Computed values

Formula; Symmetry; Case; Theory; Remark; Ionisation energy [eV]
GaAl2Sb3; Imm2, #44; (010) surface plane, 13.1 Å film; PBEsol; -; 4.72
SnSi2Ge3; P3m1; (11-20) surface, 8.0 Å film, hydrogen-capped; PBE; -; 4.50
K2PtSi2; P-3m1; (11-20) surface, 5.7 Å film; PBE; -; 3.03
InGaSe2; P3m1, #156; 2D sheet, 4 layers; r2SCAN+D3(BJ); doubtful; 5.90
In2Ga3PAs4; I-4m2; (100) surface, 8.2 Å film; PBEsol; -; 4.92
B3Al2As5; C2, #5; (100) surface plane, 8.2 Å film; PBEsol; -; 4.49
3C-carborundum; -; (110) surface plane, 15.5 Å film, hydrogen-capped; PBE; -; 5.06
SnSi3; Pmn2_1, #31; (100) surface plane, 8.1 Å film, hydrogen-capped; WC; -; 4.65
Ga2SeS; P3m1, #156; 2D sheet, 3 layers; SCAN; doubtful; 6.12
ZrSiC2; P3m1, #156; (11-20) surface plane, 6.6 Å film; r2SCAN+SOC; -; 3.92
1T-stannic selenide; P-3m1, #164; 2D sheet, 3 layers; LDA; -; 6.01
AuCuI2; P3m1, #156; (11-20) surface plane, 8.9 Å film; PBE; -; 5.25